According to r²SCAN on r²SCAN+rVV10 geometries, an F atom (bonded to C, and to Al of the surface) of intact adsorbed CH3F on amorphous Al$_{2}$O$_{3}$ bearing 7.2 OH groups per square nanometer (at a coverage of 0.90/nm²) (remark: one small patch, and a learned potential made the glass; the surface is metastable, as it has a lower form) has an atoms-in-molecules (AIM) charge on F in the ground state of -0.71 e, a Bader charge on F in the core-hole state, including the charge of the hole of 0.02 e and a core-hole-induced increase in the adsorbate's Bader electron count (overestimates CT) of 0.10.
According to r²SCAN on r²SCAN+rVV10 geometries, an F atom (in a molecule with no bond to the surface; bonded to Cl) of intact adsorbed ClF3 on amorphous SiO2 with 4.1 OH per nm² (coverage 0.69 per nm²) (remark: one small patch, and a learned potential made the glass; the surface is metastable, as it has a lower form) has an atoms-in-molecules (AIM) charge on F in the ground state of -0.38 e.